Computed values

## FeH3C4PO4 (Cc, monoclinic)
r2SCAN+rVV10 results
avg. Bader charge (Fe): 0.72 e
avg. Bader charge (H): -0.50 e
avg. Bader charge (C): 0.95 e
avg. Bader charge (P): 1.83 e
avg. Bader charge (O): -1.21 e